With GGA-PBEsol, we obtain for Ti2SiTe6 [C2/m] (+2% biaxial strain in the (001) plane) a density of states within about 0.2 eV of the Fermi level of 0.467 states/eV per atom.

With GGA-PBEsol, we obtain for trigonal VPtSe4 [P-3m1, No. 164] a density of states within about 0.2 eV of the Fermi level of 0.443 states/eV per atom, a spin polarisation near the Fermi level of 75.27 % and a largest spin moment on one atom of 1.345 μB.

Calculations on orthorhombic NbMoO5 [Amm2, No. 38] ((001)-plane biaxial strain: -0.75%) with GGA-PBE yield a density of states within about 0.2 eV of the Fermi level of 0.313 states/eV per atom and a spin polarisation near the Fermi level of -3.74 %.

With r2SCAN meta-GGA, we obtain for hexagonal WBiI [P-6m2, No. 187] (at 4 GPa) a density of states within about 0.2 eV of the Fermi level of 0.837 states/eV per atom.

Calculations on orthorhombic TaWRu2 [Pmmm, No. 47] (at 20 GPa) with AM05 yield a density of states within about 0.2 eV of the Fermi level of 0.965 states/eV per atom and a mean Fermi velocity of 4.612 10⁵ m/s.

Calculations on orthorhombic InGaNSb [Pmm2, No. 25] with r2SCAN meta-GGA yield a density of states within about 0.2 eV of the Fermi level of 0.275 states/eV per atom and a mean Fermi velocity of 7.757 10⁵ m/s.

With r2SCAN meta-GGA, we obtain for cubic silicon (Si) [Pm-3m, No. 221] (at 10 GPa) a density of states within about 0.2 eV of the Fermi level of 0.372 states/eV per atom and a mean Fermi velocity of 13.81 10⁵ m/s.

With GGA-PBE, we obtain for MnFe5Co [Cm] (+1.5% biaxial strain in the (100) plane, other dimensions held) a density of states within about 0.2 eV of the Fermi level of 0.960 states/eV per atom, a spin polarisation near the Fermi level of 40.49 %, a largest spin moment on one atom of 2.494 μB, an energy relative to the unstrained cell of 7.107 meV/atom and a mean in-plane stress, positive in tension of 6.177 GPa.